[r2SCAN+U ΔSCF, scaled to measurement] NaLiMgSe₂ (P3m1): lowest Eu²⁺ 4f–5d absorption energy = 2.64 eV, Eu²⁺ 5d–4f emission energy = 2.46 eV
[r2SCAN+U ΔSCF, scaled to measurement] NaBO2 (I-42d): lowest Eu²⁺ 4f–5d absorption energy = 3.07 eV, Eu²⁺ 5d–4f emission energy = 2.93 eV